1. amorphous InGaZnO$_4$ quenched at 270 K/ps, Zn atom (bonded to 4 O; 3.94 Å from the defect) at an O vacancy (charge 0; the missing O was bonded to 1 In, 1 Ga and 2 Zn; nearest metals Ga at 1.7 Å, In at 1.8 Å, Zn at 2.5 Å, Zn at 2.6 Å and Ga at 3.4 Å): r2SCAN meta-GGA (remark: not checked against measurements; a learned potential made the glass; with the core hole its sign may differ) Zn 1s XPS binding energy shift (initial-state approximation) referenced to the mean of all Zn sites in the defect-free film -0.14 eV, defect-induced initial-state shift in the Zn 1s binding energy of the same atom 0.08 eV